First-principles data

4H-SiC (P63mc), Si on C's site next to vanadium (V, which isn't a vacancy) on Si's site, 4H polytype, charge +3, Cs symmetry by RPBE at r2SCAN's lattice → bond length Si-C (the shortest at the defect) 1.769 Å
SiHCl3 on amorphous Al2O3 with fluorine at 7.2 per nm², coverage 0.90 per nm², intact by r2SCAN+rVV10 (remark: one small patch, and a learned potential made the glass; the surface is metastable, as it has a lower form; at best metastable, as a reacted form is lower in r2SCAN+rVV10) → net Bader charge on the adsorbate 0.04 e, vacuum level shift on adsorption -0.53 eV
antipolar orthorhombic Pbca ZrO2 with 1.56% uncompensated O vacancies on the O sites, clamped to the polar phase's (111) plane at +2% biaxial strain, in its own lowest orientation, Zr32O63 cell by LDA (remark: not checked against measurements) → shortest edge of the pseudocubic cell 5.042 Å, middle edge of the pseudocubic cell 5.057 Å, longest edge of the pseudocubic cell 5.253 Å
hexagonal La2O3 (P-3m1), Si on La's site next to Y on La's site, charge +1, atom: Si with 4 O at 1.64 to 1.68 Å, part of the defect by r2SCAN ΔSCF (remark: such values missed their lab check; the frozen core may make Si's shifts 10 to 20% too large) → core-level Si 2p binding-energy shift (relative to Si on La's site at charge +1) -0.04 eV, initial-state part of the Si 2p shift (relative to Si on La's site at charge +1) -0.04 eV, final-state (screening) part of the Si 2p shift (relative to Si on La's site at charge +1) 0.00 eV
Cu (Fm-3m), Mn-Si pair (Mn on Cu's site and Si on Cu's site), 108-site supercell, 4.40 Å apart, on lattice sites 4.37 Å apart, sharing 2 host neighbours by r2SCAN → change in the relaxation volume on pairing -0.3 Å³, largest displacement of a host atom 0.04 Å, Bader charge of Mn 0.72 e, shortest Mn-Cu distance 2.55 Å, displacement of Mn off the lattice site 0.01 Å, Bader charge of Si 0.11 e
SiOCN glass (H atomic fraction 11%, model stoichiometry Si40O40N18C10H14), reaction Si-C + HCl → Si-Cl + H-C of one molecule with one Si-C bond, at the bond with the lowest transition state found by r2SCAN on r2SCAN+rVV10 geometries (remark: barely checked against measurements; the glass is a bond-switching model; probably about 0.2 eV too low, to judge by coupled cluster on molecules; a higher saddle may lie on the way) → activation barrier (from the molecule's lowest state beside the bond) 0.55 eV
ordered Hf0.5Zr0.5O2 (Pc), tantalum substituting for hafnium complexed with lanthanum substituting for zirconium (Ta_Hf–La_Zr), polar orthorhombic phase, Hf and Zr in alternate (001) planes, charge -1, spin 1/2, about C1 symmetry, nucleus: Zr with 7 O at 2.04 to 2.26 Å, 3.45 Å from the atom with the most spin by r2SCAN on HSE06 geometries (remark: not checked against measurements) → quadrupole coupling eQVzz/h of ⁹¹Zr -13.9 MHz
amorphous InGaZnO_x (In/Ga/Zn molar ratio 1/3/6), O atom (bonded to 1 In, 2 Ga and 1 Zn; 3.54 Å from the defect) at interstitial H (charge -1; as H on metal; nearest metals Zn at 1.6 Å, Zn at 1.8 Å, Ga at 2.5 Å, Zn at 3.1 Å and In at 3.2 Å) by r2SCAN (remark: not checked against measurements; a learned potential made the glass; usually not the lowest form at this charge; without the cell's charged background, about 0.2 eV higher per unit of positive charge; with the core hole its sign may differ) → initial-state O 1s binding-energy shift (relative to its element's mean in the defect-free film) 0.88 eV, initial-state O 1s binding-energy shift (relative to the same atom without the defect) -0.03 eV